Calculated properties

Ta2NbMo3 [I4/mmm], -2.25% biaxial strain in the (001) plane by mTASK => N(E) within ~0.4 eV of E_F 0.613 states/eV per atom
CuAl2O4 [Fd-3m], -0.5% uniaxial strain along [111] by r2SCAN meta-GGA (remark: doubtful: the cells may be in different spin or electronic states, so their differences needn't come from the stated change) => N(E) within ~0.4 eV of E_F 0.356 states/eV per atom, spin polarization around the Fermi energy -92.92 %, largest on-site spin moment 0.696 Bohr magnetons
orthorhombic Nb2SeS [Pmm2, No. 25], ordered, space group Pmm2, 50% unlike pairs by GFN1-xTB (tight binding) => N(E) within ~0.4 eV of E_F 1.816 states/eV per atom
cubic Ta3NbFe4Co4Ga4 [P-43m, No. 215] by MVS => N(E) within ~0.4 eV of E_F 0.887 states/eV per atom, spin polarization around the Fermi energy -14.75 %, largest on-site spin moment 1.306 Bohr magnetons
tetragonal Zr8Cu2FeNi [P422, No. 89], +1.8% shear, axes [001] and [110] by r2SCAN meta-GGA => N(E) within ~0.4 eV of E_F 1.165 states/eV per atom, elastic strain energy 0.452 meV per atom, σ_shear 0.439 GPa
tetragonal HfIrSb [P-42m, No. 111] by DFT (PBEsol) => N(E) within ~0.4 eV of E_F 0.322 states/eV per atom, arithmetic mean of the Voigt and Reuss shear moduli 64.77 GPa, VRH-averaged elastic modulus E 170.6 GPa, highest Gamma-point phonon wavenumber of the calculated cell 200.9 cm^-1, ΔE vs. F-43m order 260.7 meV per atom, ν (Hill average) 0.317
hexagonal HfNb6P4 [P-6m2, No. 187] by DFT (PBEsol) => N(E) within ~0.4 eV of E_F 0.721 states/eV per atom
trigonal GaAl5N5Sb [P3m1, No. 156], (0001) in-plane biaxial strain of +0.75% by HSE06 hybrid DFT => N(E) within ~0.4 eV of E_F 0.072 states/eV per atom
PtGe4 [P3121] by r2SCAN meta-GGA (remark: doubtful: the average over energy may be far from the value at the Fermi level itself, and can even change the other way) => N(E) within ~0.4 eV of E_F 0.239 states/eV per atom
orthorhombic TiWCo5NiAl4 [Pmmm, No. 47] by optPBE-vdW => N(E) within ~0.4 eV of E_F 0.736 states/eV per atom
tetragonal URh2Ge2 [I4/mmm, No. 139], uniaxially strained by +2.4% along [100], zero transverse strain by r2SCAN meta-GGA => N(E) within ~0.4 eV of E_F 0.835 states/eV per atom, spin polarization around the Fermi energy 26.15 %, largest on-site spin moment 2.630 Bohr magnetons, elastic strain energy -6.103 meV per atom, stress along the uniaxial loading direction (positive for tension) 4.520 GPa
Ni2GaS3 [Cm], Cm order by r2SCAN-L => N(E) within ~0.4 eV of E_F 0.525 states/eV per atom
monoclinic Cu8In2Sb [C2/m, No. 12], with the lattice vectors of Ag8In2Sb by DFT (PBEsol) => N(E) within ~0.4 eV of E_F 0.374 states/eV per atom
monoclinic Cr3Mg4Al4 [Cm, No. 8], with the lattice vectors of Cr3Al4In4 by BEEF-vdW => N(E) within ~0.4 eV of E_F 0.549 states/eV per atom, spin polarization around the Fermi energy -31.90 %, largest on-site spin moment 3.435 Bohr magnetons
monoclinic Mn2Pd3Ag4Au2 [C2/m, No. 12], ferromagnetic by SCAN+rVV10 => N(E) within ~0.4 eV of E_F 0.336 states/eV per atom, spin polarization around the Fermi energy -17.61 %, largest on-site spin moment 4.235 Bohr magnetons
orthorhombic Mg3HfTi2Ag6 [Cmmm, No. 65] by DFT (PBEsol) => N(E) within ~0.4 eV of E_F 0.744 states/eV per atom, spin polarization around the Fermi energy 1.59 %, largest on-site spin moment 0.629 Bohr magnetons
trigonal PbGe8C7 [P3m1, No. 156] by r2SCAN meta-GGA => N(E) within ~0.4 eV of E_F 0.199 states/eV per atom
monoclinic Au8Zn2Al [C2/m, No. 12], (100) in-plane biaxial strain of -3% by optB86b-vdW => N(E) within ~0.4 eV of E_F 0.274 states/eV per atom
C4H12AuN2O6 [C2/c], on the lattice of C4H12CuN2O6 by r2SCAN+D3(BJ) => N(E) within ~0.4 eV of E_F 0.111 states/eV per atom
orthorhombic CoIn2 [Fddd, No. 70], uniaxial strain ε = +1.5% along [001] by HSE06 hybrid DFT => N(E) within ~0.4 eV of E_F 0.437 states/eV per atom, elastic strain energy 1.904 meV per atom, stress along the uniaxial loading direction (positive for tension) 2.260 GPa
trigonal HfW4Si3C8 [P3m1, No. 156], (0001) in-plane biaxial strain of +3% by DFT (PBEsol) => N(E) within ~0.4 eV of E_F 0.480 states/eV per atom, elastic strain energy 24.53 meV per atom, mean in-plane stress σ_∥ (positive = tensile) 10.06 GPa
orthorhombic Zr2TeSe [Pmc21, No. 26] by DFT (PBEsol) => N(E) within ~0.4 eV of E_F 0.439 states/eV per atom
trigonal W2V2STe7 [P3m1, No. 156] by LAK => N(E) within ~0.4 eV of E_F 0.191 states/eV per atom, spin polarization around the Fermi energy -5.24 %, largest on-site spin moment 1.194 Bohr magnetons
orthorhombic Ir2Rh4Al3Ga3 [Pmmm, No. 47], uniaxial strain ε = +2.4% along [100] by rev-vdW-DF2 (remark: doubtful: the average over energy may be far from the value at the Fermi level itself, and can even change the other way) => N(E) within ~0.4 eV of E_F 0.345 states/eV per atom